Calculated properties

formula; space group; case; functional; remark; result; measured
TaB; Cmcm; averaged over orientations, single crystal with fully diffuse surfaces; RPBE + a Boltzmann size-effect model; "not checked against measurements; its bulk resistivity comes from a calculation that missed its lab check"; "line resistivity at 295 K (5 nm CD, aspect ratio 1) 39.7 μΩ·cm; line resistivity at 295 K (10 nm CD, aspect ratio 1) 24.8 μΩ·cm; line resistivity at 295 K (20 nm CD, aspect ratio 1) 17.1 μΩ·cm; line resistivity at 295 K (50 nm CD, aspect ratio 1) 12.5 μΩ·cm"; -
elementary step CHCCH* + * → CHC* + CH* on Ir(111); -; -; rev-vdW-DF2; not checked against measurements; ΔEr (each adsorbed species calculated separately) -0.10 eV; -
H_O (one H on an O site) in amorphous In2O3; -; -; r2SCAN; "a learned potential made the glass; not checked against measurements"; "spread (1σ) over sites in the reaction energy per H of H2 gas filling the vacancy, with charge 0 empty and +1 filled and the Fermi energy at the CBM 0.26 eV; spread (1σ) over sites in the reaction energy per H of H2 gas filling the vacancy, with charge +2 empty and +1 filled and the Fermi energy at the CBM 0.36 eV"; -
monoclinic (P21/c) Hf0.5Zr0.5O2 with La on 6.25% of the cation sites and P on 6.25% of the cation sites; -; stress-free, one quasi-random Hf14Zr14La2P2O64 cell; r²SCAN+rVV10; -; "CN_eff(P) 4.0; mean bond distance of P to its bonded neighbours 1.552 Å; CN_eff(O) 2.9; mean bond distance of O to its bonded neighbours 2.056 Å"; -
gaseous Al(CF3)3⁺; -; doublet, in loosely held pieces, cation of: tris(trifluoromethyl)aluminium; ωB97X-D3(BJ); -; shortest aluminum–carbon distance 2.138 Å; -
bare GaN(10-10); -; reacted SiMe3Cl (split into C2H6ClSi (on Ga and N) and CH3 (on Ga)), coverage 1.01 per nm²; r²SCAN on r²SCAN+rVV10 geometries; other products may be lower; vacuum-level shift upon adsorption (vs. the adsorbate-free surface) -0.56 eV; -
CH3C(CH2)OH(ads) on Rh(111); -; -; optB88-vdW//rev-vdW-DF2; the same calculation in rev-vdW-DF2 missed its lab check; "adsorption energy E_ads (negative = bound) -1.34 eV; formation energy E_f with respect to gaseous CH4, H2O and H2 1.97 eV"; -
SiC; P63mc; substitutional S on the Si site at the (5,3) triple Shockley stacking fault on the (0001) plane, polytype: 4H, Zhdanov order: towards the Si face, charge: 0, reference: same defect at the cubic site in bulk; r²SCAN (VASP); "not checked against measurements; a lower structure may be missing"; "E_site (cubic stacking, 0.9 Å from the fault midplane toward the anion face) -0.142 eV; site energy ΔE in a hexagonal (h) stacking environment, 1.6 Å from the centre of the planar defect towards the cation-terminated face -0.012 eV; E_site (cubic stacking, 3.5 Å from the fault midplane toward the anion face) -0.121 eV; site energy ΔE in a cubic stacking environment, 4.1 Å from the centre of the planar defect towards the cation-terminated face -0.043 eV; site energy ΔE in a hexagonal (h) stacking environment, 14.2 Å from the centre of the planar defect towards the cation-terminated face 0.025 eV"; -
amorphous multicomponent oxide with In, Ga and Zn cations in a mole ratio of 2:2:1; -; "In atom (bonded to 6 O; 3.70 Å from the defect) at interstitial H (charge -1; as a hydroxyl; nearest metals Ga at 2.4 Å, Zn at 2.4 Å, Ga at 2.6 Å, In at 2.8 Å and Zn at 2.9 Å)"; r2SCAN; "such values missed their lab check, which had only other elements; a learned potential made the glass; it may ionize in a larger cell; metals trap two of the electrons, and in HSE06 such forms are almost never as stable as charge +1; the sign means little, as η is near 1"; "indium-115 quadrupolar coupling C_Q -277 MHz; asymmetry parameter η of the electric field gradient tensor 0.97"; -
gas-phase reaction PH2(NH2) → PH + NH3; -; -; transition-state theory on r²SCAN-D4//PBE0-D3(BJ); "not checked against measurements; the products need a change of spin"; "lg(k∞/s⁻¹) at T = 200 °C -12.2; lg(k∞/s⁻¹) at T = 300 °C -7.7; lg(k∞/s⁻¹) at T = 400 °C -4.5"; -
a-InGaO (In:Ga = 3:1); -; "Ga atom (bonded to 5 O; 3.44 Å from the defect) at an O vacancy (charge +2; the missing O was bonded to 1 In and 2 Ga; nearest metals Ga at 2.1 Å, In at 2.3 Å, Ga at 2.8 Å, In at 3.4 Å and Ga at 3.4 Å)"; LAK on r²SCAN geometries; "such values missed their lab check; a learned potential made the glass; includes a lasting rearrangement of the glass"; ⁷¹Ga NMR quadrupolar coupling parameter C_Q 14.8 MHz; -
BPSG dielectric containing three boron and two phosphorus atoms per 14 silicon atoms (represented by Si28B6P4O75); -; reaction P-O + HF → P-F + H-O of one molecule with one P-O bond, at a single typical bond 1.56 Å long, where the attacked phosphorus has 4 P–O bonds and the leaving oxygen has 1 O–P and 1 O–Si bonds 151° apart; r²SCAN+rVV10; "this method missed its lab check on reaction energies; the glass is a bond-switching model"; "change in Gibbs free energy on reaction at 1 bar per gaseous species and 25 °C 0.09 eV; change in Gibbs free energy on reaction at 1 bar per gaseous species and 400 °C 0.67 eV; change in Gibbs free energy on reaction at 1 bar per gaseous species and 900 °C 1.43 eV"; -
diamond cubic Si; Fd-3m; hydrogen interstitial, overall spin moment 1 μB when the defect charge is 0, 0 μB when it is -1, metastable arrangement when it is 0; r2SCAN; "one charge is never the lowest (negative U); this method missed its lab check"; "charge-state transition level (−/0) referenced to the VBM 0.29 eV; charge-state transition level (−/0) under the CBM 0.48 eV"; Si (Fd-3m): defect level above the valence band 0.48 eV (for H, acceptor level (0/-), interstitial atomic hydrogen), defect level below the conduction band 0.6 eV (for H, acceptor, tetrahedral interstitial site, capacitance transient)
bare TiN(100); -; "reaction CH3S* → CH3* + S* at a full inhibitor layer of methanethiol (bound by MeSH → CH3S* + ½ H2; 6.2 per nm²), 1.78 nm² cell"; transition-state theory on r²SCAN+rVV10; "this method missed its lab check on layers' densities and losses; the product can fall back, so it assumes a further step that takes 1 s; the products may lie far above their lowest places"; "log10 of the net turnover frequency in s⁻¹ at 150 °C, neglecting competing reactions -11.0; log10 of the net turnover frequency in s⁻¹ at 250 °C, neglecting competing reactions -8.9; log10 of the net turnover frequency in s⁻¹ at 350 °C, neglecting competing reactions -7.5; log10 of the net turnover frequency in s⁻¹ at 450 °C, neglecting competing reactions -6.5"; -
SnCl3 + Br channel of gas-phase SnCl3Br dissociation; -; -; ωB97M-V//ωB97X-D3(BJ); not checked against measurements; dissociation energy at 0 K 2.95 eV; -
gas-phase abstraction MoHCp(CO)3 + H → MoCp(CO)3 + H2; -; -; ωB97X-D3(BJ); -; "partial atomic charge (Hirshfeld) on Mo in product 1 0.32 e; d(H–H) of the new bond in the second product 0.76 Å; H–H Mayer bond order (newly formed bond, second product) 1.00"; -
the aqueous cleavage of the Si-O bond of Si(CH3)2(CH2OC(O)(C(CH3)(=CH2)))-OCH2CH3 by OH⁻; -; 3 further explicit waters, etchant at 1 mol/L, associative path; PBE0-D3(BJ)/SMD//B3LYP-D4; this method missed its lab check; "G_rel of the reactant complex (RC) at 25 °C, with the infinitely separated reactants set to zero 32.4 kJ/mol; activation free energy ΔG‡ from the isolated reactants to TS1 at 25 °C (H transfer with formation of the Si-O bond) 64.5 kJ/mol; G_rel of the intermediate (adduct, 25 °C, separated reactants as reference) 56.4 kJ/mol; Gibbs energy at 25 °C of the second transition state, where the silicon–oxygen bond breaks, referenced to infinitely separated reactants 65.1 kJ/mol; G_rel of the product complex (25 °C, reference: infinitely separated reactants) -4.2 kJ/mol"; -
dried amorphous SiO2, with strained, exposed Si and 1.4 free OH per nm²; -; C atom (bonded to 3 H and S) of intact adsorbed MeSO3H, coverage 0.69 per nm²; HSE06 ΔSCF on r²SCAN+rVV10 geometries; "not checked against measurements; one small patch, and a learned potential made the glass; the surface is metastable, as it has a lower form; at best metastable, as a reacted form is lower"; C 1s binding energy shift with respect to C bound to 3 H and one S in gaseous methanesulfonic acid 0.11 eV; -
bare Ru(0001); -; "reaction [C6H6N]* + Ru(C6H6)(chd) → [C6H6N]Ru(C6H6)* + chd (Ru(C6H6)(chd) = (benzene)(1,3-cyclohexadiene)ruthenium) at a full inhibitor layer of aniline (bound by aniline → C6H6N* + ½ H2; 1.9 per nm²), 1.57 nm² cell"; rev-vdW-DF2//r²SCAN+rVV10; "not checked against measurements; a spectator ligand has slipped on or left its metal"; reaction energy including product desorption, relative to the separated reactants 0.04 eV; -
aqueous cleavage of the Y-O bond of Y(OH)2(H2O)-OSi(OH)3 (a cluster model of a silicate of Y) by water; -; pure-water hydrolysis, 3 explicit water molecules added; LC-ωPBE-D3(BJ)/SMD//B3LYP-D4; "this method missed its lab check; includes the metal's uptake of water; the metal may hold too few waters; forms with a further bridge, which can be much lower, were left out"; "G_rel of the reactant complex (RC) at 25 °C, with the infinitely separated reactants set to zero -39.6 kJ/mol; activation free energy ΔG‡ for breaking the Y-O bond at 25 °C (referenced to infinitely separated reactants) 5.9 kJ/mol; G_rel of the product complex (25 °C, reference: infinitely separated reactants) -22.8 kJ/mol"; -
Nb; Im-3m; (123)[11-1] shear loading, all other σij = 0; r2SCAN; -; deformation energy (1.4% strain in shear) 0.3 meV atom⁻¹; -
Ti adatom on Mn5Si3-structured Ti5Si3(0001) with mixed Si–Ti termination; -; lowest-energy termination, no surface reconstruction; RPBE; "the same calculation in r2SCAN missed its lab check on pure metals' adatoms; uses lower magnetic states in which it wasn't relaxed"; Em 1.46 eV; -
pristine (-111) facet of m-HfO2; -; "Hf atom (in C9H24HfN3; bonded to 3 N, and to 3 O of the surface) of the adsorbed product of the step Hf(NEtMe)4 → Hf(NEtMe)3* + NEtMe*, adsorbed at a surface density of 0.76 × 10¹⁴ per cm²"; r²SCAN+rVV10; the product may have lower forms; "d_min(Hf–N) 2.04 Å; distance from Hf to its farthest bonded N neighbor 2.20 Å; d_min(Hf_ads–O_surf) 1.96 Å; maximum Hf–O bond distance to the substrate 2.46 Å; z coordinate relative to the highest non-hydrogen atom of the slab without adsorbate 1.1 Å"; -
NHNH(ads) on Mo(321); -; -; r²SCAN+rVV10//rev-vdW-DF2; the same calculation in rev-vdW-DF2 missed its lab check; "adsorption energy E_ads (negative = bound) -3.88 eV; ΔE_form (ref. NH3(g) and H2(g)) -0.30 eV"; -